Calculated properties

| Compound | Symmetry | Functional | Interband ε_2 at 3 eV | Interband ε_2 at 5 eV |
|---|---|---|---|---|
| BaAgZn | P6_3/mmc | r2SCAN meta-GGA | 3.1 | 3.4 |